Within r²SCAN, Sr$_{16}$Al$_{24}$SbO$_{48}$Se$_{3}$ in F$\bar{4}$3m is found to have a density of 3.23 g cm⁻³, an energy of cohesion of 6.04 eV atom⁻¹ and a N(E$_{F}$) of 0.166 per eV per atom.

Within r²SCAN, Y$_{5}$HfN$_{4}$ in C2/m is found to have a density of 6.52 g cm⁻³, an E$_{hull}$ (compound itself excluded from the hull) of 101 meV per atom, an energy of cohesion of 6.10 eV atom⁻¹ and a N(E$_{F}$) of 0.33 per eV per atom.

full-Heusler Co$_{2}$FeGe was studied in r²SCAN, where its density equals 8.82 g cm⁻³, its E$_{hull}$ (compound itself excluded from the hull) equals -23 meV per atom, its energy of cohesion equals 4.70 eV atom⁻¹ and its N(E$_{F}$) equals 0.15 per eV per atom.

MgIn$_{2}$S$_{4}$ in C2/m was studied in r2SCAN+rVV10, where its density equals 4.28 g cm⁻³, its E$_{hull}$ (compound itself excluded from the hull) equals 49 meV per atom and its energy of cohesion equals 3.77 eV atom⁻¹. Experimentally, MgIn2S4 (spinel, Fd-3m) has a density of 4.132 g/cm³ (X-ray density).

TlAg$_{3}$Ga$_{20}$S$_{32}$ in C2 (without spin polarization) was studied in HSE, where its density equals 3.82 g cm⁻³.

Li$_{2}$CuGa$_{3}$ in P3m1 was studied in r²SCAN, where its density equals 5.60 g cm⁻³, its E$_{hull}$ (compound itself excluded from the hull) equals 91 meV per atom, its energy of cohesion equals 2.82 eV atom⁻¹ and its N(E$_{F}$) equals 0.23 per eV per atom.

FeTe$_{8}$S$_{7}$O$_{32}$ in P1 was studied in r²SCAN, where its density equals 4.11 g cm⁻³, its E$_{hull}$ (compound itself excluded from the hull) equals 154 meV per atom and its energy of cohesion equals 3.85 eV atom⁻¹.

NH3BH3 in Cmc21 was studied in r2SCAN+rVV10, where its density equals 0.86 g cm⁻³, its E$_{hull}$ (compound itself excluded from the hull) equals 47 meV per atom and its energy of cohesion equals 3.45 eV atom⁻¹. Experiment gives NH3BH3 (tetragonal (high-temperature), I4mm) a density of 0.74 g/cm³ (from X-ray cell).

PtS in P4$_{2}$/m was studied in r2SCAN+rVV10, where its density equals 11.08 g cm⁻³, its E$_{hull}$ (compound itself excluded from the hull) equals 15 meV per atom and its energy of cohesion equals 5.10 eV atom⁻¹. As measured, PtS (P42/mmc) has a density of 10.04 g/cm³ (298 K) and a cohesive energy of 921 kJ/mol (heats of formation).

Within r²SCAN, Ir$_{2}$HfSi in Cmcm is found to have a density of 16.06 g cm⁻³, an E$_{hull}$ (compound itself excluded from the hull) of 25 meV per atom, an energy of cohesion of 7.33 eV atom⁻¹ and a N(E$_{F}$) of 0.57 per eV per atom.

LaNiP in P6$_{3}$/mmc was studied in r²SCAN, where its density equals 6.60 g cm⁻³, its E$_{hull}$ (compound itself excluded from the hull) equals 11 meV per atom, its energy of cohesion equals 5.26 eV atom⁻¹ and its N(E$_{F}$) equals 0.50 per eV per atom.

Mg$_{32}$WPt$_{16}$Sn$_{15}$ in Fmm2 was studied in r²SCAN, where its density equals 7.82 g cm⁻³.

Within r2SCAN+rVV10, NiIn$_{36}$Te$_{17}$Se$_{18}$ in P3m1 is found to have a density of 5.62 g cm⁻³, an E$_{hull}$ (compound itself excluded from the hull) of 53 meV per atom and an energy of cohesion of 3.15 eV atom⁻¹.

Within r²SCAN, orthorhombic Ca$_{3}$Mn$_{2}$O$_{7}$ in Cmc2$_{1}$ is found to have a density of 4.30 g cm⁻³, an E$_{hull}$ (compound itself excluded from the hull) of 2 meV per atom and an energy of cohesion of 5.45 eV atom⁻¹.

Within r2SCAN+rVV10, K2Ga4O7 in P-31m is found to have a density of 5.07 g cm⁻³, an E$_{hull}$ (compound itself excluded from the hull) of -22 meV per atom and an energy of cohesion of 4.71 eV atom⁻¹.

L12 YAl$_{3}$ was studied in r²SCAN, where its density equals 3.69 g cm⁻³, its E$_{hull}$ (compound itself excluded from the hull) equals 29 meV per atom, its energy of cohesion equals 4.16 eV atom⁻¹ and its N(E$_{F}$) equals 0.27 per eV per atom. In experiments on YAl3 (phase not stated), the density is 3.613 g/cm³ (X-ray density).